Simulation summary

## clean W(110), reaction HfCl4 → HfCl3* + Cl* at a full inhibitor layer of HCOOH (bound by HCOOH → CHO2* + ½ H2; 7.4 per nm²), less one molecule per cell,, 1.48 nm² cell
r2SCAN+rVV10 results
partial charge of the reacting Hf atom at the transition state from Bader analysis: 2.55 e
partial charge of the reacting Cl atom at the transition state from Bader analysis: -0.63 e

## MoSi2 [I4/mmm], Pt on Si's site, rich limits set by the pure elements or spontaneous vacancies, ignoring other compounds
PBEsol on r2SCAN geometries results
remark: not checked against measurements; may not be converged with the cell's size
defect formation energy of dissolved Pt, Mo-rich chemical potentials, bulk Pt reference: 1.40 eV
defect formation energy of dissolved Pt, Si-rich chemical potentials, bulk Pt reference: 2.31 eV

## surface reaction CH$_2$NH$_2$_ads → CHNH$_2$_ads + H_ads on CoSi(100), Co/Si termination
harmonic transition-state theory on rev-vdW-DF2 results
remark: this method missed its lab check on barriers; the barrier may be too low, as DFT didn't follow the whole path
log10 of the forward rate constant in s⁻¹ at 200 °C: 5.0
log10 of the forward rate constant in s⁻¹ at 300 °C: 6.6
log10 of the forward rate constant in s⁻¹ at 400 °C: 7.8
common logarithm of the rate constant of the back reaction in s⁻¹ per site, at 300 °C and unit coverages: 7.9

## Si(100)-(2×1), with one F on each dimer atom, etch step (*Si)CF3 + HF(g) → *SiF + CHF3(g) (HF breaking the last C-Si back bond; once the site has reacted with 2 F2; C in place of the reacting Si atom), 1.18 nm² cell
HSE06-D3(BJ)//r2SCAN+rVV10 results
remark: r2SCAN+rVV10 missed its lab check on barriers
reaction barrier measured from the adsorbed initial state: 2.05 eV
energy of the transition state with respect to the infinitely separated reactants: 1.80 eV
overall E$_a$ (max. rise from any state to a later one, incl. desorption): 2.05 eV

## an adlayer of atomic O on Ru(10-15), 1.35 nm² cell
RPBE//rev-vdW-DF2 results
mean reaction energy per adsorbate for forming the adlayer from O$_2$(g), at 14.8 nm⁻²: -1.71 eV
mean reaction energy per adsorbate for forming the adlayer from O$_2$(g), at 17.7 nm⁻²: -1.53 eV

## amorphous InZnO_x (In/Zn = 1/1), Zn atom (bonded to 4 O; to 5 O without the defect; 3.51 Å from the defect) at interstitial H (charge +1; as a hydroxyl; nearest metals Zn at 2.2 Å, Zn at 2.3 Å, In at 2.4 Å, Zn at 2.8 Å and In at 2.9 Å)
LAK on r2SCAN geometries results
remark: such values missed their lab check; a learned potential made the glass
⁶⁷Zn quadrupolar coupling constant C_Q: 24.7 MHz

## amorphous InGaO_x (In/Ga = 3/1), In atom (neighbours O at 2.06, 2.09, 2.09 and 2.10 Å; nearest metal Ga at 3.18 Å; 2.3 Å from the defect) at an O vacancy (charge +1; the missing O was bonded to 4 In; nearest metals In at 2.0 Å, In at 2.3 Å, In at 2.6 Å, In at 3.4 Å and In at 3.9 Å)
r2SCAN meta-GGA results
remark: not checked against measurements; a learned potential made the glass; it may ionize in a larger cell; this method's Ga and In couplings were 30 to 70% too small in two measured radicals; the isotropic part lacks core polarization; this form is never the stable one in HSE06
isotropic part of the ¹¹⁵In hyperfine tensor: 589 MHz
principal ¹¹⁵In hyperfine coupling constant of least magnitude: 569 MHz
¹¹⁵In hyperfine coupling tensor principal component (intermediate in magnitude): 571 MHz
¹¹⁵In hyperfine coupling tensor principal component (largest in magnitude): 627 MHz

## bare Ru(0001) vs. methylated a-SiO$_2$ as a SiOCH model (2.8 nm⁻² Si-CH$_3$, 1.4 nm⁻² OH), initial uptake of bis(2,4-dimethylpentadienyl)ruthenium after the inhibitor aniline (100 Pa; a full layer wherever it stays), precursor at 10 Pa
transition-state theory on optB88-vdW//r2SCAN+rVV10 (no better than guessing on published processes) results
remark: r2SCAN+rVV10 missed its lab check on sticking probabilities; first steps on ideal surfaces, not a film's selectivity; one patch of a glass that a learned potential made; the slab may have a lower form; this approach missed its lab check on selectivity; uptake on Ru(0001) may be too high; uptake on SiOCH is rough
log10(R_Ru(0001)/R_SiOCH) for uptake at 150 °C: 2.6
log10(R_Ru(0001)/R_SiOCH) for uptake at 250 °C: 1.6
log10(R_Ru(0001)/R_SiOCH) for uptake at 350 °C: 1.0

## substitutional nitrogen impurity (N_O) in amorphous In-Ga-Zn-O of composition In:Ga:Zn = 2:2:1, at an O site originally bonded to Ga at 1.84 Å, Zn at 2.02 Å, In at 2.09 Å, Fermi level at the conduction band minimum, against ½N2 and ½O2
r2SCAN meta-GGA results
remark: a learned potential made the glass; not checked against measurements, and a related check on crystals missed; a single hole may be bound too weakly; one site in one model
ΔE$_f$ (charge 0): 4.48 eV

## one Sb atom on free-standing monolayer 1H-WSe2 with O in place of one Se of the upper face
HSE06+rVV10 on r2SCAN+rVV10 geometries results
remark: not checked against measurements; assumes that the spin changes freely
top-to-bottom penetration barrier (E$_b$) from the as-landed adsorbed state: 4.91 eV
E$_b$(bottom→top) through the sheet, referenced to the landing site: 4.75 eV

## A-type La$_2$O$_3$, vacancy-H pair (V$_\text{O}$–H$_\text{i}$), charge -2, spin 3/2, on the O site with 4 La at a mean 2.39 Å, about C3v symmetry
HSE06 hybrid DFT results
remark: the ground state is unsure
total spin population on the H atoms: 0.32 electrons
total spin population on the La atoms: 1.71 electrons
total spin population on the O atoms: 0.97 electrons

## Al(C$_2$H$_5$)$_2$ adsorbed on the Al/Co termination of CoAl(110)
rev-vdW-DF2 results
Bader net charge Q$_{ads}$: 0.62 e
ΔΦ upon adsorption (1 adsorbate per 0.91 nm²): -0.61 eV
highest harmonic vibrational frequency of the adsorbate: 2982 1/cm

## Y2Pt [Pnma], r2SCAN structure, axes b < a < c
PBEsol + Boltzmann transport with a constant mean free path results
remark: the same calculation in r2SCAN missed its lab check; so anisotropic that a polycrystal's value can lie far from the mean
normal Hall coefficient at 295 K (low field along a, negative for n-type conduction): 0.049 ×10⁻¹⁰ m³/C
normal Hall coefficient at 295 K (low field along b, negative for n-type conduction): -3.67 ×10⁻¹⁰ m³/C
normal Hall coefficient at 295 K in a weak magnetic field parallel to c (negative for n-type conduction): 3.44 ×10⁻¹⁰ m³/C
ordinary Hall effect (OHE) coefficient averaged over orientations at 295 K (weak field, negative for electrons): -0.062 ×10⁻¹⁰ m³/C

## Ge [Fd$\bar{3}$m, No. 227], In substituting for Ge at an extrinsic stacking fault (ESF) on (111), charge -1, relative to its site in the bulk
PBEsol on rescaled r2SCAN geometries (VASP) results
remark: not checked against measurements
E$_{seg}$ (cubic stacking, 1.2 Å from the fault midplane): 0.009 eV
E$_{seg}$ (hexagonal stacking, 2.0 Å from the fault midplane): -0.012 eV
E$_{seg}$ (hexagonal stacking, 4.5 Å from the fault midplane): -0.018 eV

## amorphous In-Ga-Zn-O (In:Ga:Zn = 3:1:2), O atom (bonded to 1 Ga and 3 Zn; to 1 Ga and 2 Zn without the defect; 2.82 Å from the defect) at an O vacancy holding two H (charge 0; as two H on metals; the missing O was bonded to 2 In, 1 Ga and 1 Zn; nearest metals In at 2.1 Å, In at 2.1 Å, Ga at 2.3 Å, Zn at 2.8 Å and Ga at 3.3 Å)
LAK on r2SCAN geometries results
remark: such values missed their lab check; a learned potential made the glass; includes a lasting rearrangement of the glass
¹⁷O C_Q: 2.99 MHz

## RuAl [Pm$\bar{3}$m, No. 221], freestanding 0.84 nm thick membrane with (110) surface orientation, made, 4 atomic layers, 300 K, current along [001]
PBEsol + non-self-consistent spin-orbit coupling on rescaled r2SCAN geometries results
remark: not checked against measurements; functionals differ widely on its moments
ballistic conductance per unit width: 12.0 G₀/nm
area-normalized ballistic conductance: 1.11 ×10¹⁵ S/m²
Sharvin conductance per unit area relative to the bulk value: 0.877
relative conductivity σ/σ$_{bulk}$ (constant-τ approximation, same τ for both): 0.675

## amorphous SiO2 with 4.1 OH per nm², reaction O-H* + AlMe2(OiPr) → O-AlMe2* + iPrOH (AlMe2(OiPr) = isopropoxodimethylaluminium), 1.45 nm² cell, gas at 10 Pa
transition-state theory on optB88-vdW//r2SCAN+rVV10 results
remark: r2SCAN+rVV10 missed its lab check on sticking probabilities; an upper limit; no saddle was found; one patch of a glass that a learned potential made; the slab has a lower form
lg of the reactive collision probability at the surface at 250 °C: 0.0

## gas-phase dissociation RhCp(chd) → RhCp + chd, chd: 1,3-cyclohexadiene
r2SCAN-D4//ωB97X-D3(BJ) results
remark: not checked against measurements
D_0: 3.59 eV

## indium-doped germanium (Fd-3m) with a substitutional dopant concentration of 2.0×10²⁰ cm⁻³ (0.463 at.%), periodic array of neutral dopants, at the undoped r2SCAN lattice, no spin-orbit coupling, conduction band edge taken at L
r2SCAN meta-GGA results
remark: the same calculation in HSE06 missed its lab check
shift of the absorption edge to higher energy in the dopant-free host with the same number of holes in jellium: 0.348 eV
hole optical effective mass (undoped host, same hole concentration, jellium background): 0.260 mₑ
unscreened plasmon energy of the undoped host at matched hole density in a homogeneous neutralizing background: 1.04 eV

## thermal RuSi ALD with [RuCl2(CO)3]2 in the first half-cycle and SiH3CH3 in the second on the Ru/Si-terminated RuSi(110) substrate (CsCl structure type), doses: 10 Pa for 2 s then 100 Pa for 10 s, with 5 s purges
a mean-field microkinetic model on r2SCAN+rVV10//rev-vdW-DF2 (worse than guessing on published processes) results
remark: this model missed its lab check; growth from the precursor alone may be false; the model has no sink for the precursor's carbon, so any that stays limits growth; saturation is unsure, as dense layers rebuild the surface; unlimited, CVD-like growth from an endless supply of gas, off the film's composition, with solid C favoured; the outcome rests on a by-product's vapour pressure, which is very unsure
net Ru loading per cycle at T = 400 °C: 4.6 atoms/nm²
net Si loading per cycle at T = 400 °C: 6.9 atoms/nm²

## wurtzite ZnO [P63mc], Al on Zn's site next to a vacancy of Zn, charge +1, spin 1, about Cs symmetry, nucleus: O with 3 Zn at 1.89 to 1.91 Å, 3.47 Å from the atom with the most spin
r2SCAN on HSE06 geometries results
oxygen-17 quadrupole coupling constant (QCC): 1.33 MHz
Voronoi spin population of the atom: 0.137 electrons

## PbSe [Fm-3m], slip by 1/2[1-10] on (111)
PBEsol on r2SCAN geometries results
remark: not checked against measurements; the crystal is soft or unstable, so it depends on the cell's height
γ$_{usf}$, relaxed parallel as well as perpendicular to the slip plane: 331 mJ/m²

## HgPt2Se3 [P-3m1], r2SCAN structure
r2SCAN + SOC results
average Fermi velocity: 4.91 ×10⁵ m/s

## a free-standing (0001) film of 8 cation layers cut from layered hexagonal (P63/mmc) GaN, indexed on a 3.3 × 3.3 × 4.7 Å cell, bare
r2SCAN+rVV10 results
remark: this method missed its lab check
cation interlayer relaxation Δd_1,2 vs. bulk (counted from the surface inward, top and bottom averaged): -4.1 %
cation interlayer relaxation Δd_2,3 vs. bulk (counted from the surface inward, top and bottom averaged): 0.9 %
cation interlayer relaxation Δd_3,4 vs. bulk (counted from the surface inward, top and bottom averaged): -0.3 %
cation interlayer relaxation Δd_4,5 vs. bulk (counted from the surface inward, top and bottom averaged): 0.2 %

## reaction CoF(CO)$_2$(g) + e⁻ → CoF(CO)⁻(g) + CO⁺(g) + e⁻
PBE0-D3(BJ)//ωB97X-D3(BJ) results
remark: not checked against measurements
thermochemical onset at 0 K: 13.46 eV

## Re$_2$Al [I4/mmm, No. 139], 0.2 at.% excess Re
r2SCAN + dilute-defect thermodynamics results
remark: this method missed its lab check on diffusion in compounds
Q$_{eff}$ ∥ c (300 °C, Re antisite-vacancy pair, formation + migration): 6.51 eV

## gas-phase reaction AuCl → Au + Cl
r2SCAN-D4//PBE0-D3(BJ) results
remark: not checked against measurements
bond dissociation enthalpy, ΔH_298: 299.8 kJ/mol

## Pca2₁ HfO$_2$ with Zr on 50% of cation sites, the dopants filling neighbouring cation planes one after another along b, stress-free, Hf16Zr16O64 cell, single domain, axis 1 the long one and 3 along the polarization as counted from fluorite
DFT (PBEsol) results
remark: not checked against measurements
elastic tensor component C$_{11}$: 381 GPa
elastic tensor component C$_{22}$: 389 GPa
elastic tensor component C$_{33}$: 377 GPa
elastic tensor component C$_{23}$: 129 GPa
elastic tensor component C$_{13}$: 117 GPa
elastic tensor component C$_{12}$: 151 GPa

## H-covered Si$_{0.75}$Ge$_{0.25}$(001)-2×1, coherently strained to Si (−1.0% in-plane strain), reaction H* + H* → H2(g) (recombinative desorption) at the two atoms of one dimer (Ge-H and Ge-H), 2.36 nm² cell
RPBE//r2SCAN+rVV10 results
remark: not checked against measurements; one random arrangement of the alloy
overall reaction energy, products separated: 0.98 eV
reaction energy with products still adsorbed: 0.99 eV
desorption energy of the gas-phase product: -0.01 eV

## gas-phase dissociative ionization e⁻ + MoCl5(NHMe) → MoCl5 + NHMe⁺ (rearranged) + 2 e⁻
B2GP-PLYP-D3(BJ)//ωB97X-D3(BJ) results
remark: not checked against measurements
thermochemical onset at 0 K: 7.86 eV

## substitutional nitrogen impurity (N_O) in amorphous In-Ga-Zn-O of composition In:Ga:Zn = 2:3:1, at an O site originally bonded to Ga at 1.86 Å, In at 2.05 Å, Ga at 2.23 Å, Fermi level at the conduction band minimum, against ½N2 and ½O2
HISS results
remark: a learned potential made the glass; not checked against measurements, and a related check on crystals missed; one site in one model; may include the glass's own relaxation
ΔE$_f$ (charge +1): 5.70 eV
ΔE$_f$ (charge -1): 3.18 eV

## iodine abstraction by the Si-terminated NiSi$_2$(111) surface (SiI$_3$N(C(CH$_3$)(NCH(CH$_3$)$_2$))(CH(CH$_3$)$_2$)* → SiI$_2$N(C(CH$_3$)(NCH(CH$_3$)$_2$))(CH(CH$_3$)$_2$)* + I*)
optB88-vdW//rev-vdW-DF2 results
remark: the same calculation in rev-vdW-DF2 missed its lab check; the barrier may be too low, as DFT didn't follow the whole path
transition-state energy relative to the gas-phase reactant: -0.33 eV